Simulation summary

DFT (r2SCAN) predicts that Sr2MgAu3Al4 [P-4m2] has a partial DOS of Sr 4d states at E_F per eV and Sr atom of 0.57, a partial DOS of Au 5d states at E_F per eV and Au atom of 0.091 and a partial DOS of Al 3p states at E_F per eV and Al atom of 0.60.
r2SCAN+rVV10 predicts that FePSrZn [P4/nmm] has a partial DOS of Sr 4d states at E_F per eV and Sr atom of 0.50, a partial DOS of Fe 3d states at E_F per eV and Fe atom of 0.75, a partial DOS of Zn 3d states at E_F per eV and Zn atom of 0.007 and a partial DOS of P 3p states at E_F per eV and P atom of 0.13.
DFT (r2SCAN) gives Ca5Ge3 [I4/mcm] a partial DOS of Ca 3d states at E_F per eV and Ca atom of 0.13, a partial DOS of Ge 4s states at E_F per eV and Ge atom of 0.002 and a partial DOS of Ge 4p states at E_F per eV and Ge atom of 0.29.
DFT (r2SCAN) predicts that Na3S6TiU2 [C2/m] has a partial DOS of U 6d states at E_F per eV and U atom of 0.16, a partial DOS of U 5f states at E_F per eV and U atom of 0.74, a partial DOS of Ti 3d states at E_F per eV and Ti atom of 0.94 and a partial DOS of S 3p states at E_F per eV and S atom of 0.049.